Calculated properties

Formula & Case & Theory & Remark & Total cross section for ionization by electron impact at 200 eV [Å²] \\
\hline
gaseous CuHF & name: fluorohydridocopper & binary-encounter-Bethe (BEB) theory on Hartree-Fock orbitals with an ωB97M-V threshold & not checked against measurements & 4.24 \\